## polar orthorhombic (Pca21) ZrO2 with Zn on 3.12% of the cation sites and compensating vacancies on 1.56% of the O sites, stress-free, one quasi-random Zr31ZnO63 cell, single domain, axis 1 the long one and 3 along the polarization as counted from fluorite
DFT-r2SCAN results
remark: not checked against measurements
C11: 331 GPa
C22: 370 GPa
C33: 374 GPa
C23: 124 GPa
C13: 99 GPa
C12: 126 GPa

## boron-doped wurtzite Al0.75Sc0.25N (8.33% of cation sites), single-domain (0001) epitaxial film, 0% biaxial strain, alloy modeled by one Al32Sc12B4N48 SQS
r²SCAN+rVV10 results
remark: not checked against measurements
C11: 304 GPa
C12: 140 GPa
C13: 123 GPa
C33: 244 GPa
C44: 101 GPa

## lithium- and scandium-codoped wurtzite ZnO, with 4.17% and 4.17% of cation sites occupied, respectively, no applied stress, one SQS realization with cell contents Zn44Li2Sc2O48, uniformly poled (one domain)
DFT (LDA) results
remark: not checked against measurements
C11: 209 GPa
C12: 130 GPa
C13: 117 GPa
C33: 215 GPa
C44: 37 GPa

## wurtzite GaN with Gd on 41.7% of the cation sites, stress-free, one quasi-random Ga28Gd20N48 cell, single domain
r²SCAN+rVV10 results
remark: not checked against measurements
C11: 201 GPa
C12: 114 GPa
C13: 115 GPa
C33: 198 GPa
C44: 50 GPa

## polar orthorhombic (Pca21) HfO2 with Al on 3.12% of the cation sites and Nb on 3.12% of the cation sites, stress-free, one Hf30AlNbO64 SQS, monodomain, 1 = long axis, 3 = polarization direction with fluorite as the nonpolar reference
DFT-PBEsol results
remark: not checked against measurements
C11: 366 GPa
C22: 391 GPa
C33: 388 GPa
C23: 129 GPa
C13: 109 GPa
C12: 140 GPa

## polar orthorhombic (Pca21) Hf0.5Zr0.5O2 with Cr on 18.8% of the cation sites and compensating vacancies on 4.69% of the O sites, stress-free, one quasi-random Hf13Zr13Cr6O61 cell, single domain, axis 1 the long one and 3 along the polarization as counted from fluorite
DFT-HSE06 results
remark: not checked against measurements
C11: 230 GPa
C22: 353 GPa
C33: 312 GPa
C23: 101 GPa
C13: 45 GPa
C12: 103 GPa

## wurtzite AlN with Mg on 8.33% of the cation sites and Si on 8.33% of the cation sites, (0001) film at -3% biaxial strain, one quasi-random Al40Mg4Si4N48 cell, single domain
DFT (LDA) results
remark: not checked against measurements
C11: 435 GPa
C12: 184 GPa
C13: 117 GPa
C33: 438 GPa
C44: 96 GPa

## cadmium-doped Hf0.5Zr0.5O2 in the polar Pca2_1 phase, Cd on 9.38% of cation sites with compensating V_O on 4.69% of O sites, stress-free, one Zr15Hf14Cd3O61 SQS, monodomain, 1 = long axis, 3 = polarization direction with fluorite as the nonpolar reference
DFT-HSE06 results
remark: not checked against measurements; the polar phase is strongly distorted; a more distorted form of the stress-free polar phase is lower
C11: 290 GPa
C22: 380 GPa
C33: 382 GPa
C23: 126 GPa
C13: 100 GPa
C12: 117 GPa

## barium-doped ZrO2 in the polar Pca2_1 phase, Ba on 3.12% of cation sites with compensating V_O on 1.56% of O sites, (111) film, +1% biaxial strain, Zr31BaO63 SQS cell, single domain, axis 1 = long axis, axis 3 ∥ P (fluorite reference)
DFT (LDA) results
remark: not checked against measurements
C11: 358 GPa
C22: 352 GPa
C33: 350 GPa
C23: 117 GPa
C13: 112 GPa
C12: 139 GPa

## polar orthorhombic (Pca21) ZrO2 with Sc on 12.5% of the cation sites and Nb on 12.5% of the cation sites, stress-free, one quasi-random Zr24Sc4Nb4O64 cell, single domain, axis 1 the long one and 3 along the polarization as counted from fluorite
DFT-PBEsol results
remark: not checked against measurements
C11: 335 GPa
C22: 361 GPa
C33: 353 GPa
C23: 118 GPa
C13: 96 GPa
C12: 128 GPa

## lutetium-doped wurtzite AlN (33.3% of cation sites), single-domain (0001) epitaxial film, -2% biaxial strain, alloy modeled by one Al32Lu16N48 SQS
DFT-r2SCAN results
remark: not checked against measurements
C11: 298 GPa
C12: 148 GPa
C13: 130 GPa
C33: 270 GPa
C44: 74 GPa

## O-deficient orthorhombic Pca2_1 Hf0.5Zr0.5O2 with uncompensated vacancies on 1.56% of the O sites, (111) film, +2% biaxial strain, Hf16Zr16O63 SQS cell, single domain, axis 1 = long axis, axis 3 ∥ P (fluorite reference)
DFT-PBEsol results
remark: not checked against measurements
C11: 310 GPa
C22: 362 GPa
C33: 351 GPa
C23: 111 GPa
C13: 86 GPa
C12: 113 GPa

## Pca2_1 ZrO2:Sc with 6.25% Sc on the cation sublattice and 1.56% compensating plus 3.12% uncompensated V_O on the O sublattice, stress-free, one Zr30Sc2O61 SQS, monodomain, 1 = long axis, 3 = polarization direction with fluorite as the nonpolar reference
DFT-HSE06 results
remark: not checked against measurements
C11: 331 GPa
C22: 379 GPa
C33: 376 GPa
C23: 127 GPa
C13: 101 GPa
C12: 131 GPa

## lanthanum-doped HfO2 in the polar Pca2_1 phase, La on 6.25% of cation sites with compensating V_O on 1.56% of O sites, (111) film, -1% biaxial strain, Hf30La2O63 SQS cell, single domain, axis 1 = long axis, axis 3 ∥ P (fluorite reference)
r²SCAN+rVV10 results
remark: not checked against measurements
C11: 393 GPa
C22: 380 GPa
C33: 383 GPa
C23: 132 GPa
C13: 125 GPa
C12: 156 GPa

## wurtzite AlN with In on 16.7% of the cation sites, with the dopants confined to every second basal plane, stress-free, Al40In8N48 cell, single domain
DFT-HSE06 results
remark: not checked against measurements
C11: 362 GPa
C12: 133 GPa
C13: 107 GPa
C33: 366 GPa
C44: 104 GPa

## strontium-doped Hf0.5Zr0.5O2 in the polar Pca2_1 phase, Sr on 3.12% of cation sites with compensating V_O on 1.56% of O sites, (001) film, -1% biaxial strain, Zr16Hf15SrO63 SQS cell, single domain, axis 1 = long axis, axis 3 ∥ P (fluorite reference)
DFT (LDA) results
remark: not checked against measurements
C11: 423 GPa
C22: 383 GPa
C33: 388 GPa
C23: 136 GPa
C13: 142 GPa
C12: 183 GPa

## wurtzite Al0.67Sc0.33N with Y on 8.33% of the cation sites, (0001) film at 0% biaxial strain, one quasi-random Al28Sc16Y4N48 cell, single domain
DFT-r2SCAN results
remark: not checked against measurements
C11: 277 GPa
C12: 145 GPa
C13: 129 GPa
C33: 197 GPa
C44: 95 GPa

## magnesium- and hafnium-codoped wurtzite GaN, with 25% and 25% of cation sites occupied, respectively, no applied stress, one SQS realization with cell contents Ga24Mg12Hf12N48, uniformly poled (one domain)
DFT-HSE06 results
remark: not checked against measurements
C11: 261 GPa
C12: 126 GPa
C13: 113 GPa
C33: 174 GPa
C44: 80 GPa

## scandium-doped Hf0.5Zr0.5O2 in the polar Pca2_1 phase, Sc on 6.25% of cation sites with compensating V_O on 1.56% of O sites, (001) film, +2% biaxial strain, Hf15Zr15Sc2O63 SQS cell, single domain, axis 1 = long axis, axis 3 ∥ P (fluorite reference)
r²SCAN+rVV10 results
remark: not checked against measurements
C11: 268 GPa
C22: 365 GPa
C33: 356 GPa
C23: 110 GPa
C13: 77 GPa
C12: 83 GPa

## wurtzite AlN with Mg on 16.7% of the cation sites and Ta on 8.33% of the cation sites, (0001) film at -1% biaxial strain, one quasi-random Al36Mg8Ta4N48 cell, single domain
DFT (LDA) results
remark: not checked against measurements
C11: 344 GPa
C12: 149 GPa
C13: 120 GPa
C33: 299 GPa
C44: 94 GPa

## wurtzite GaN with Zn on 18.8% of the cation sites and compensating vacancies on 6.25% of the N sites, no applied stress, one SQS realization with cell contents Ga39Zn9N45, uniformly poled (one domain)
DFT-HSE06 results
remark: not checked against measurements
C11: 294 GPa
C12: 114 GPa
C13: 90 GPa
C33: 314 GPa
C44: 77 GPa

## gallium- and lanthanum-codoped wurtzite AlN, with 8.33% and 8.33% of cation sites occupied, respectively, no applied stress, one SQS realization with cell contents Al40Ga4La4N48, uniformly poled (one domain)
DFT-PBEsol results
remark: not checked against measurements
C11: 311 GPa
C12: 131 GPa
C13: 107 GPa
C33: 309 GPa
C44: 83 GPa

## polar orthorhombic (Pca21) Hf0.5Zr0.5O2 with Ti on 9.38% of the cation sites, stress-free, one Zr15Hf14Ti3O64 SQS, monodomain, 1 = long axis, 3 = polarization direction with fluorite as the nonpolar reference
DFT (LDA) results
remark: not checked against measurements
C11: 355 GPa
C22: 391 GPa
C33: 372 GPa
C23: 122 GPa
C13: 98 GPa
C12: 137 GPa

## strontium-doped wurtzite ZnO (25% of cation sites), no applied stress, one SQS realization with cell contents Zn36Sr12O48, uniformly poled (one domain)
DFT-PBEsol results
remark: not checked against measurements
C11: 137 GPa
C12: 87 GPa
C13: 84 GPa
C33: 138 GPa
C44: 26 GPa